amorphous GeS₂ network, reaction Ge-S + H2 → Ge-H + H-S of one molecule with one Ge-S bond, reacted configuration for one typical 2.26 Å bond, starting first shell of attacked Ge: 4 S, of departing S: 2 Ge, starting angle at S 82° by r2SCAN+rVV10 (remark: a learned potential made the glass) => distance between the attacked Ge and the leaving S 3.47 Å, Ge···H separation of the attacked centre and the guest molecule's attacking atom 1.53 Å, distance d(H–H) between the molecule's attacking atom and the atom being transferred 3.84 Å, distance d(S–H) between the leaving and transferred atoms 1.35 Å